{"compound": "SrLa4ON4", "space_group": "Immm", "method": "HSE06 hybrid DFT", "computed Eg (direct) [eV]": 1.55, "crystallographic density Dx [g/cm^3]": 6.47, "energy relative to competing phases [meV per atom]": 18}
{"compound": "Cs₂Os₂O₉", "space_group": "No. 166", "method": "r2SCAN meta-GGA", "computed Eg (direct) [eV]": 1.86}
{"compound": "CoWN2", "space_group": "P63/mmc", "method": "HSE06 hybrid DFT", "computed Eg (direct) [eV]": 0.70}
{"compound": "ordered Sn₀.₅Ge₀.₅Te", "space_group": "No. 166", "method": "HSE06 hybrid DFT", "computed Eg (direct) [eV]": 0.47}
{"compound": "AgCuAl₂S₄", "space_group": "No. 82", "method": "r²SCANh", "computed Eg (direct) [eV]": 2.95, "crystallographic density Dx [g/cm^3]": 3.71}
{"compound": "SrMg2Bi2", "space_group": "P-3m1", "method": "HSEsol", "computed Eg (direct) [eV]": 1.14, "crystallographic density Dx [g/cm^3]": 5.90, "energy relative to competing phases [meV per atom]": -102}
{"compound": "Tl₂Hg₂CdSe₄", "space_group": "No. 12", "method": "HSE06 hybrid DFT", "computed Eg (direct) [eV]": 0.49}
{"compound": "TaReTe₄", "space_group": "No. 51", "method": "HSE06 hybrid DFT", "computed Eg (direct) [eV]": 1.06}
{"compound": "Rb2TeO3", "space_group": "P-3", "method": "HSE06 hybrid DFT", "computed Eg (direct) [eV]": 4.95}
{"compound": "MnTi2O4", "space_group": "I41/a", "method": "r²SCAN+U+rVV10", "computed Eg (direct) [eV]": 0.84}
{"compound": "Pr₃SbTe₃", "space_group": "No. 161", "method": "DFT (PBE)", "remark": "4f levels left out", "computed Eg (direct) [eV]": 0.55}
{"compound": "MnBrF", "space_group": "Pmn21", "method": "r²SCAN+U+rVV10", "computed Eg (direct) [eV]": 3.33}
{"compound": "NaMgAs", "space_group": "No. 129", "method": "r²SCANh", "computed Eg (direct) [eV]": 2.13, "crystallographic density Dx [g/cm^3]": 2.96, "energy relative to competing phases [meV per atom]": -97}
{"compound": "HgAl₂Se₄", "space_group": "No. 121", "measured": "HgAl2Se4 (spinel, Fd-3m): density 6.06 g/cm³ (metastable high-pressure phase, X-ray density)", "method": "HSEsol", "computed Eg (direct) [eV]": 2.29, "crystallographic density Dx [g/cm^3]": 5.43, "energy relative to competing phases [meV per atom]": 16}
{"compound": "K2HgS2", "space_group": "Pbcm", "method": "HSE06 hybrid DFT", "computed Eg (direct) [eV]": 3.20}
{"compound": "RbErZnO₃", "space_group": "No. 194", "method": "HSE06 hybrid DFT", "remark": "4f levels left out", "computed Eg (direct) [eV]": 4.30}